First-principles data

HfMgSe3 in Cmc21 by r2SCAN+rVV10 -> m_dh* 1.9 m0, 300 K effective density of valence-band states N_V 6.7e+19 cm⁻³, E(VB) − E(VB−1) 0.02 eV
LaBaF5 in C2/c by r2SCAN -> formation energy -4.35 eV per atom